Crystal & Space group & Case & Method & Remark & Highest optical phonon frequency at Γ [cm⁻¹] \\
\hline
monoclinic CaGaH$_5$ & No. 4 & - & DFT (PBEsol) & without LO-TO splitting & 1902 \\
CdHg3STe3 & Amm2 & +0.8% biaxial strain in the (001) plane & PET-OMAD-S (machine-learned potential) & without LO-TO splitting & 217 \\
tetragonal GaAl$_4$N$_2$As$_3$ & No. 119 & - & PET-OMAD-S (machine-learned potential) & without LO-TO splitting & 522 \\
orthorhombic strontium scandate & No. 63 & - & DFT (PBEsol) & without LO-TO splitting & 656 \\